Simulation summary

Within r2SCAN meta-GGA, D023-ZrGa3 (I4/mmm) is found to have an average vibrational frequency of the zirconium atoms of 180 cm-1 and an average vibrational frequency of the gallium atoms of 144 cm-1.
SrSi(BO3)2 (R-3) was studied in r2SCAN meta-GGA, where its average vibrational frequency of the strontium atoms equals 132 cm-1, its average vibrational frequency of the silicon atoms equals 494 cm-1, its average vibrational frequency of the boron atoms equals 919 cm-1 and its average vibrational frequency of the oxygen atoms equals 553 cm-1.
Li2B2Se5 (C2/c) was studied in r2SCAN meta-GGA, where its average ħω_LO equals 40 meV.
Y2RuIrIn (Imm2) was studied in r2SCAN meta-GGA, where its superconducting energy gap equals 0.081 meV, its London magnetic penetration depth equals 71 nm, its ξ equals 740 nm, its electronic specific heat coefficient γ including electron-phonon enhancement equals 8.9 mJ/(K² mol of formula units), its spin-summed density of states at the Fermi energy equals 0.52 per eV per atom and its plasma frequency ω_p equals 3.3 eV.
Within r2SCAN meta-GGA, K3V5O14 (P31m) is found to have a phonon free energy at 50 K of 69 meV atom⁻¹, a phonon free energy at 100 K of 66 meV atom⁻¹, a phonon free energy at 200 K of 53 meV atom⁻¹, a phonon free energy at 298 K of 33 meV atom⁻¹, a phonon free energy at 600 K of -64 meV atom⁻¹ and a phonon free energy at 1000 K of -247 meV atom⁻¹.
C14 Laves phase YbMg2 was studied in r2SCAN meta-GGA, where its ħω_p,a equals 3.7 eV and its plasma frequency ω_p along c equals 3.6 eV.
Within r2SCAN+rVV10, Cu2HgSnTe3S (Cm) (for T = 300 K) is found to have a κ_lat (a axis) of 2.1 W/m-K, a lattice thermal conductivity along [010] of 2.0 W/m-K and a c-axis lattice thermal conductivity of 1.6 W/m-K.
Within r2SCAN+U and HSE06, CaMn4O6 (P2_1) (remark: signs depend on the cell's orientation) is found to have an e14 component of the piezoelectric stress tensor of -0.10 C/m², an e16 component of the piezoelectric stress tensor of 0.08 C/m², an e21 component of the piezoelectric stress tensor of -0.04 C/m², an e22 component of the piezoelectric stress tensor of -0.44 C/m², an e23 component of the piezoelectric stress tensor of -0.19 C/m² and an e25 component of the piezoelectric stress tensor of -0.15 C/m².